{"compound": "zinc-blende GaP", "space_group": "F-43m", "system": "gap: name G₀W₀ from r²SCAN gap 2.419 direct_gap 2.902, wavelength: 589", "method": "r2SCAN", "abs. coeff. (589 nm) [per μm]": 0.00, "theoretical Kane energy EP of the lowest direct interband transition [eV]": 16.88}